Crystal  Space group  Functional  Formation energy from the elements [eV atom⁻¹]
CuFeP6  C2/m  r2SCAN  -0.18
Y5Mg4Pt2  Pbam  r2SCAN  -0.61
Pt2SnTe3  P-3m1  r2SCAN+rVV10  -0.43
Ga2Pd7Pt2  Imm2  r2SCAN  -0.35